First-principles data

[r2SCAN] BeLiN8Sc5V2 (P3m1, No. 156), (0001) surface: surface energy = 0.75 J/m2
[r2SCAN] ordered V3In0.5Ga0.5 (P4/mmm, No. 123), (111) surface (remark: may be polar): surface energy = 2.25 J/m2
[r²SCAN+rVV10] Br2CdCl3 (P-1, No. 2), (111) surface (remark: perhaps lowered by a distortion): surface energy = 0.22 J/m2
[r²SCAN+rVV10] alpha-manganese telluride, (10-11) surface (remark: may be polar): surface energy = 0.72 J/m2
[r²SCAN+rVV10] Zn2SnSb2Te (R3m), (10-11) surface: surface energy = 0.48 J/m2
[r2SCAN] zirconia (ZrO2) (P6_3/mmc, No. 194), (10-11) surface (remark: perhaps lowered by a distortion): surface energy = 0.30 J/m2 [lab value: ZrO2 (monoclinic, P21/c): mean surface energy = 1.9 J/m² (surface enthalpy, derived from experimental data)]
[r²SCAN+rVV10] AgSbSe (Pnma, No. 62), (100) surface: surface energy = 0.36 J/m2
[r2SCAN] Cr4InGeC2 (P63/mmc), (10-10) surface: surface energy = 1.58 J/m2
[r2SCAN] LiN2O6Rb (P-4m2, No. 115), (110) surface (remark: perhaps lowered by a distortion): surface energy = 0.06 J/m2
[r2SCAN] Be23N22Si5 (Pmm2, No. 25), (010) surface: surface energy = 1.77 J/m2
[r²SCAN+rVV10] Ga2GeS (I-42d, No. 122), (103) surface: surface energy = 0.90 J/m2
[r2SCAN] RBBF (RbBe2(BO3)F2) (R32, No. 155), (0001) surface, differently terminated (remark: may be polar): surface energy = 1.69 J/m2